DFT results

## Ag2InGaO4 [P-3m1]
SevenNet-0 (machine-learned potential) results
B_0: 117 GPa